| Formula | System | Method | Remark | Result |
|---|---|---|---|---|
| HCOOH(ads) → CHOH(ads) + O(ads) on Mo(110) at a Cl precoverage of 5.3 nm⁻² | 1.12 nm² cell | rev-vdW-DF2 | this method missed its lab check on clean surfaces' barriers; the layer rearranges into a higher form than its reference, and a lower one may exist; the barrier may be too high, as the path starts above the reactants' lowest state | intrinsic activation energy of the surface step, from the adsorbed reactant 0.35 eV |
| Al(CH3)3F(ads) → Al(CH3)3(ads) + F(ads) on Al-terminated Al3Ta(110) | - | RPBE//rev-vdW-DF2 | only an estimate, as no saddle converged | intrinsic activation energy of the surface step, from the adsorbed reactant 0.63 eV |
| Nb(CH3)(ads) → Nb(CH2)(ads) + H(ads) on Si-terminated NbSi2(10-12) | - | optB88-vdW//rev-vdW-DF2 | the same calculation in rev-vdW-DF2 missed its lab check; the barrier may be too low, as DFT didn't follow the whole path | intrinsic activation energy of the surface step, from the adsorbed reactant 1.19 eV |
| reaction Ru(C2H5)Cp(CO)2* → Ru(cyclo[CCHCHCHCH])(C2H5)(CO)2* + H* on Ru(0001) precovered with 5.0 C2H5 per nm² | 1.59 nm² cell | optB88-vdW//rev-vdW-DF2 | the same calculation in rev-vdW-DF2 missed its lab check on clean surfaces' barriers; the layer rearranges into a higher form than its reference, and a lower one may exist; the search may have missed a lower arrangement of the layer | intrinsic activation energy of the surface step, from the adsorbed reactant 0.69 eV; Ea,app (from the gas-phase reactant) -0.67 eV |